Calculated properties

According to DFT (r2SCAN), Au5In [R32, rhombohedral] has an average Bader charge of Au of -0.19 e and an average Bader charge of In of 0.93 e.
At the DFT (r2SCAN) level, Ba2PtGe3 [Fmmm] shows a ρ × λ (worst axis) of 70.7 ×10⁻¹⁶ Ω m².
According to DFT (r2SCAN), NiPtSi [Pnma, orthorhombic] has a cell volume per atom of 14 Å³ per atom.
According to DFT (r2SCAN), Au2AgIn [Pmmn, orthorhombic] has an elastic tensor component C44 of 30.4 GPa, an elastic tensor component C55 of 16.1 GPa and an elastic tensor component C66 of 34.5 GPa.
At the r2SCAN+rVV10 level, Fr2LiInAs2 [Ibam, orthorhombic] shows an average Bader charge of Fr of 0.68 e, an average Bader charge of Li of 0.88 e, an average Bader charge of In of 0.65 e and an average Bader charge of As of -1.45 e.
At the DFT (r2SCAN) level, potassium copper phosphate (KCuPO4) [Pbca, orthorhombic] shows a nearest-neighbour P–O distance of 1.50 Å, a nearest-neighbour Cu–O distance of 1.91 Å and a nearest-neighbour K–O distance of 2.64 Å.
At the DFT (r2SCAN) level, Ge3(PO4)F3 [R3, rhombohedral] shows an energy above hull (E_hull) of 24 meV per atom, a cohesive energy per atom of 4.63 eV/atom and a mass per unit volume of 3.47 g/cm^3.
At the DFT (r2SCAN) level, La3Cu4Ge4 [Immm, orthorhombic] shows an interband imaginary permittivity ε″ at 3 eV of 12 and an interband imaginary permittivity ε″ at 5 eV of 8.7.
At the DFT (r2SCAN) level, Cu2Au2Sb [P4/mbm, tetragonal] shows an ε_1 at 633 nm of -15 and an ε″(633 nm) of 21.
At the r2SCAN+rVV10 level, KTlHfTe3 [P21/m] shows a nearest-neighbour Hf–Te distance of 2.78 Å, a nearest-neighbour Tl–Te distance of 3.26 Å and a nearest-neighbour K–Te distance of 3.47 Å.
According to DFT (r2SCAN), CrFe3Rh12 [P4/mmm, tetragonal] has a mean Bader atomic volume of chromium of 9.5 Å^3, a mean Bader atomic volume of iron of 9.9 Å^3 and a mean Bader atomic volume of rhodium of 14.7 Å^3.
According to r2SCAN + SOC, Cu3ScSe3 [R-3] has a spin-orbit splitting energy Δ_0 of the valence band of 0.20 eV, a valence-band spin splitting of 0.00 meV, a valence-band spin-splitting coefficient α of 0.00 eV Å, a spin splitting of the conduction band of 0.00 meV and a linear spin-splitting coefficient of the conduction band of 0.00 eV Å.